First-principles data

## 1T-NbS2, 2D slab, 1 layer
PBEsol results
electronic density of states near the Fermi level (within about 0.2 eV): 0.608 states/eV per atom

## WP2(100) (C2/m), 3.7 Å film
PBEsol results
electronic density of states near the Fermi level (within about 0.2 eV): 0.575 states/eV per atom

## CoNiSi2(110) (Pmm2), 6.5 Å film
LDA results
electronic density of states near the Fermi level (within about 0.2 eV): 0.610 states/eV per atom
maximum local spin moment: 0.000 μ_B

## half-Heusler NiMnSb(110), 4.1 Å film
PBEsol results
electronic density of states near the Fermi level (within about 0.2 eV): 0.648 states/eV per atom
near-EF spin polarization: 63.75 %
maximum local spin moment: 3.733 μ_B

## ZrN (P6_3/mmc)
PBE results
electronic density of states near the Fermi level (within about 0.2 eV): 0.278 states/eV per atom

## WAsBr (Pm), 2D slab, 1 layer
PBE+D3(BJ) results
remark: doubtful
electronic density of states near the Fermi level (within about 0.2 eV): 0.241 states/eV per atom

## YPt2Si2(100) (P4/nmm), 8.4 Å film
PBEsol results
remark: doubtful
electronic density of states near the Fermi level (within about 0.2 eV): 0.349 states/eV per atom

## Fe3CoPdNi(010) (Amm2), 5.3 Å film
PBEsol results
electronic density of states near the Fermi level (within about 0.2 eV): 1.044 states/eV per atom
near-EF spin polarization: -61.20 %
maximum local spin moment: 3.024 μ_B

## LaAgSb2(100) (P4/nmm), 6.6 Å film
r2SCAN results
electronic density of states near the Fermi level (within about 0.2 eV): 0.515 states/eV per atom

## RuNi7Si4(100) (C2/m), 5.1 Å film
PBE results
electronic density of states near the Fermi level (within about 0.2 eV): 0.951 states/eV per atom

## TiIrO4(010) (P2_1/c), 9.2 Å film
PBEsol results
electronic density of states near the Fermi level (within about 0.2 eV): 0.498 states/eV per atom

## RuCoSi2(001) (P2_1), 4.6 Å film
LDA results
electronic density of states near the Fermi level (within about 0.2 eV): 0.735 states/eV per atom

## BAlSb2 (R3m)
PBE+D4 results
remark: doubtful
electronic density of states near the Fermi level (within about 0.2 eV): 0.047 states/eV per atom

## Ca2CuO2Cl2(100) (I4/mmm), 3.8 Å film
PBEsol results
electronic density of states near the Fermi level (within about 0.2 eV): 0.205 states/eV per atom

## fcc Fe (Fm-3m)
PW91 results
remark: not the ground state
electronic density of states near the Fermi level (within about 0.2 eV): 1.482 states/eV per atom
average electron speed at the Fermi level: 3.710 10⁵ m/s
near-EF spin polarization: 21.61 %
maximum local spin moment: 1.129 μ_B
expt.: ordered moment = 0.7 μB (fcc, for Fe, metastable fcc phase)

## Hf2Nb3 (Fmmm)
PBE results
electronic density of states near the Fermi level (within about 0.2 eV): 1.586 states/eV per atom

## MnP, (001) film, about 9 Å thick, with As for the outermost P
LDA results
remark: doubtful: the cells may be in different spin or electronic states, so their differences needn't come from the stated change
electronic density of states near the Fermi level (within about 0.2 eV): 0.795 states/eV per atom
near-EF spin polarization: -17.52 %
maximum local spin moment: 1.713 μ_B

## K4ZnCSe(11-20) (R3m), 13.8 Å film
PBEsol results
remark: doubtful
electronic density of states near the Fermi level (within about 0.2 eV): 0.190 states/eV per atom

## Pb3C2Ge (P3m1)
PBEsol results
electronic density of states near the Fermi level (within about 0.2 eV): 0.218 states/eV per atom

## WAlN2 (P3m1)
r2SCAN results
electronic density of states near the Fermi level (within about 0.2 eV): 0.648 states/eV per atom
average electron speed at the Fermi level: 2.447 10⁵ m/s

## PdNiGeSi(010) (Pmc2_1), 17.7 Å film
RPBE results
electronic density of states near the Fermi level (within about 0.2 eV): 0.369 states/eV per atom

## ZnSb2(001) (Pa-3), 13.1 Å film
r²SCAN+D4 results
electronic density of states near the Fermi level (within about 0.2 eV): 0.446 states/eV per atom

## B2S2Te (P-3m1)
LDA results
electronic density of states near the Fermi level (within about 0.2 eV): 0.290 states/eV per atom

## TaNbC2 (P-6m2)
PBE results
electronic density of states near the Fermi level (within about 0.2 eV): 0.409 states/eV per atom
average electron speed at the Fermi level: 6.457 10⁵ m/s

## Heusler TiCo2Sn(110) (Fm-3m), 4.2 Å film
r2SCAN results
remark: doubtful
electronic density of states near the Fermi level (within about 0.2 eV): 0.761 states/eV per atom
near-EF spin polarization: -27.87 %
maximum local spin moment: 1.033 μ_B

## FePdNi2(100) (I4/mmm), 7.3 Å film
PBEsol results
electronic density of states near the Fermi level (within about 0.2 eV): 1.099 states/eV per atom
near-EF spin polarization: -64.49 %
maximum local spin moment: 3.073 μ_B

## PdNiZn2 (Pmmm)
PBE results
electronic density of states near the Fermi level (within about 0.2 eV): 0.284 states/eV per atom
average electron speed at the Fermi level: 7.873 10⁵ m/s
G_VRH: 58.05 GPa
Hill Young's modulus EH: 153.5 GPa
Poisson's ratio (Voigt–Reuss–Hill average): 0.322
longitudinal sound velocity vl (polycrystalline): 4.890 km s⁻¹

## PdNiGaAs(010) (Pmn2_1), 16.9 Å film
LDA results
electronic density of states near the Fermi level (within about 0.2 eV): 0.466 states/eV per atom

## TiCuAl2(100) (Pmn2_1), 6.2 Å film
LDA results
electronic density of states near the Fermi level (within about 0.2 eV): 0.640 states/eV per atom

## HfVS4 (P2/m), sheet, 2 layers
LDA results
electronic density of states near the Fermi level (within about 0.2 eV): 0.590 states/eV per atom
near-EF spin polarization: 51.82 %
maximum local spin moment: 0.686 μ_B

## Ag, thin (0001)-oriented layer, about 7 Å thick, with Cu for the outermost Ag
r2SCAN results
electronic density of states near the Fermi level (within about 0.2 eV): 0.342 states/eV per atom

## SrN2(110) (I4/mmm), 13.6 Å film
r2SCAN results
electronic density of states near the Fermi level (within about 0.2 eV): 0.561 states/eV per atom